Calculated properties

r2SCAN gives rhombohedral Ba-Rh-Cu compound BaRh₂Cu (R3̄m, no. 166) an average net Bader charge per Ba atom of 1.26 e, an average net Bader charge per Rh atom of -0.57 e and an average net Bader charge per Cu atom of -0.11 e.

r2SCAN gives tetragonal Ba₂Ga₅Ge₃ (barium gallium germanide) (P4̄m2, no. 115) an average net Bader charge per Ba atom of 1.25 e, an average net Bader charge per Ga atom of -0.22 e and an average net Bader charge per Ge atom of -0.47 e.